First-principles data

KRb3SeS4 (R3m, no. 160) | DFT (PBE) (remark: doubtful: the cell and its end members may not have kept one structure) | energy of mixing from Rb4SeS4 and K4SeS4 in the P-43m structure: 2.545 meV/atom